Calculated properties

Rh3Cu5 (I-4m2) by r²SCAN (remark: doubtful: it includes the strain energy of another functional's geometry) -> E_f 0.1 eV atom⁻¹
Ca₃SiO₅ (#140) by rSCAN (remark: doubtful: it includes the strain energy of another functional's geometry) -> E_f -3.3 eV atom⁻¹ [expt.: Ca3SiO5 (phase not stated): formation enthalpy = -688.1 kcal/mol (single crystal, 298 K)]
In₅P₂Sb₃ (#71) by r²SCAN -> E_f 0.0 eV atom⁻¹
Ba2SnO2Te2 (P21/m) by WC (remark: doubtful: it includes the strain energy of another functional's geometry) -> E_f -1.7 eV atom⁻¹
GaTlF₆ (#148) by revTPSS (remark: doubtful: it includes the strain energy of another functional's geometry) -> E_f -2.2 eV atom⁻¹
HgZn2SeTe2 (C222) by GGA-PBEsol -> E_f -0.3 eV atom⁻¹
MnCo₄Pt (#10) by SevenNet-0 (machine-learned potential) -> E_f 0.0 eV atom⁻¹
Mn4CoNi7Al4 (P-43m) by GGA-PBEsol -> E_f -0.4 eV atom⁻¹
Zr₂Ta₂Ge₃ (#12) by r²SCAN -> E_f -0.4 eV atom⁻¹
SrCaO2 (P-3m1) by HSE -> E_f -2.7 eV atom⁻¹
SrNiPdGe (#187) by RPA@r²SCAN -> E_f -0.5 eV atom⁻¹
Ti4RuPd (P4/mmm) by MACE-MPA-0 (machine-learned potential) -> E_f -0.5 eV atom⁻¹
HfZr₅C₃N₃ (#8) by LAK (remark: doubtful: it includes the strain energy of another functional's geometry) -> E_f -1.3 eV atom⁻¹
Cd7S3SeTe3 (R3m) by r²SCAN -> E_f -0.5 eV atom⁻¹
VAu (P4/mmm) by r²SCAN -> E_f 0.1 eV atom⁻¹
LuBiO₂ (#166) by GGA-PBEsol -> E_f -2.5 eV atom⁻¹
Cs₂ScCl₅ (#123) by MS0 -> E_f -2.3 eV atom⁻¹
NaIn₃P₂Te₂ (#115) by N12 -> E_f -0.3 eV atom⁻¹
Ni₂Au₃CuSn₆ (#163) by r²SCAN -> E_f -0.2 eV atom⁻¹
PbGe₂H₆ (#12) by r²SCAN -> E_f 0.3 eV atom⁻¹
Cu₂VSeO₃ (#8) by r²SCAN+D3(BJ) -> E_f -1.3 eV atom⁻¹
TaCu₈ (#139) by GGA-PBEsol -> E_f 0.1 eV atom⁻¹
AlGaSnBi₂ (#131) by r²SCAN-L (remark: doubtful: it includes the strain energy of another functional's geometry) -> E_f 0.2 eV atom⁻¹
Ag₂HgSiS₂Te₂ (#39) by r²SCAN -> E_f -0.3 eV atom⁻¹
Zr₂O (#164) by mBEEF -> E_f -1.9 eV atom⁻¹
BaLaSn2O6 (P4/mmm) by MS-B86bl (remark: doubtful: it includes the strain energy of another functional's geometry) -> E_f -2.1 eV atom⁻¹
Ga₄Al₃As₇ (#146) by LDA (remark: doubtful: it includes the strain energy of another functional's geometry) -> E_f -0.4 eV atom⁻¹
WNi₇ (#225) by r²SCAN -> E_f 0.1 eV atom⁻¹
Ba₂IrRhSb₂F₂ (#115) by HSE (remark: doubtful: it includes the strain energy of another functional's geometry) -> E_f -2.0 eV atom⁻¹
SrCa4MgO6 (C2/m) by PBEsol+D3 (remark: doubtful: it includes the strain energy of another functional's geometry) -> E_f -3.1 eV atom⁻¹
SbSO (#139) by LDA -> E_f -1.1 eV atom⁻¹
W₂Se (#12) by GGA-PBEsol -> E_f 0.1 eV atom⁻¹